Computed values

## HfWC in #157
DFT-HSE06 results
electronic DOS in a window of about ±0.4 eV centered on the Fermi energy: 0.335 states/eV per atom

## W$_{2}$Mo$_{4}$C$_{5}$Si in #156, neutral antisite W on the Mo sublattice ($\mathrm{W_{Mo}}$) (site 4 of 4), simulation box of 48 atoms
DFT-PBEsol results
electronic DOS in a window of about ±0.4 eV centered on the Fermi energy: 0.346 states/eV per atom

## Heusler Co$_{2}$FeSi, Zn on the Fe site ($\mathrm{Zn_{Fe}}$), 1/8 substitution
vdW-DF2 results
electronic DOS in a window of about ±0.4 eV centered on the Fermi energy: 1.066 states/eV per atom
spin polarisation near the Fermi level: -62.72 %
net spin magnetic moment per cell: 39.34 μ_B
largest local spin magnetic moment μ$_{spin}$: 2.779 μ_B

## Zr2Ta3WC6 in P-3m1, neutral W-on-Zr antisite, 36-atom cell
DFT-PBEsol results
electronic DOS in a window of about ±0.4 eV centered on the Fermi energy: 0.320 states/eV per atom

## W$_{2}$MoVS$_{8}$ in #44
optB88-vdW results
remark: doubtful
electronic DOS in a window of about ±0.4 eV centered on the Fermi energy: 0.277 states/eV per atom

## AuNiBi in #216
AM05 results
electronic DOS in a window of about ±0.4 eV centered on the Fermi energy: 0.510 states/eV per atom

## TaV$_{3}$Cu$_{2}$ in #38
DFT-PBEsol results
electronic DOS in a window of about ±0.4 eV centered on the Fermi energy: 0.873 states/eV per atom
enthalpy of mixing ΔH$_{mix}$ from the Fmmm end members V$_{2}$Cu and Ta$_{2}$Cu: 29.45 meV atom⁻¹

## La4AsTe3 in I4/mmm, Cl substituting for Te (site 1 of 2), 16.7% Cl
DFT-PBEsol results
electronic DOS in a window of about ±0.4 eV centered on the Fermi energy: 0.617 states/eV per atom

## Co2Pt2Ni4Si3Ge in I4mm
DFT-PBEsol results
electronic DOS in a window of about ±0.4 eV centered on the Fermi energy: 0.688 states/eV per atom
enthalpy of mixing ΔH$_{mix}$ from the P4mm end members CoPtNi$_{2}$Ge$_{2}$ and CoPtNi$_{2}$Si$_{2}$: 1.637 meV atom⁻¹

## SrPdP in #198, In on the Pd site ($\mathrm{In_{Pd}}$), 1/8 substitution
DFT-HSE06 results
electronic DOS in a window of about ±0.4 eV centered on the Fermi energy: 0.342 states/eV per atom

## TiCoAs in #62, Nb on the Ti site ($\mathrm{Nb_{Ti}}$), 1/8 substitution
HSEsol results
electronic DOS in a window of about ±0.4 eV centered on the Fermi energy: 0.301 states/eV per atom

## Cu$_{6}$InO$_{8}$ in #225, Pb on the In site ($\mathrm{Pb_{In}}$), 1/4 substitution
r2SCAN+rVV10 results
electronic DOS in a window of about ±0.4 eV centered on the Fermi energy: 0.424 states/eV per atom

## Cs$_{2}$TaI$_{6}$ in #225
OFR2 results
electronic DOS in a window of about ±0.4 eV centered on the Fermi energy: 0.781 states/eV per atom

## Ti$_{2}$Rh in #139, Nb on the Ti site ($\mathrm{Nb_{Ti}}$), 5.56% Nb substitution
DFT-HSE06 results
electronic DOS in a window of about ±0.4 eV centered on the Fermi energy: 0.344 states/eV per atom

## Sr$_{2}$Cu$_{4}$GaSn$_{3}$ in #115, neutral antisite Ga on the Sn sublattice ($\mathrm{Ga_{Sn}}$) (4-fold site), simulation box of 30 atoms
TM results
electronic DOS in a window of about ±0.4 eV centered on the Fermi energy: 0.433 states/eV per atom

## VNi$_{2}$Al in #225, Cu on the Ni site ($\mathrm{Cu_{Ni}}$), 1/16 substitution
DFT-HSE06 results
electronic DOS in a window of about ±0.4 eV centered on the Fermi energy: 0.473 states/eV per atom